Computed values

formula & system & method & remark & E$_{vac}$ − E$_{CBM}$ [eV] \\
\hline
ordered PtSTe$_{0.25}$Se$_{0.75}$ & atomically thin sheet & HSE06@PBE & doubtful & 4.73 \\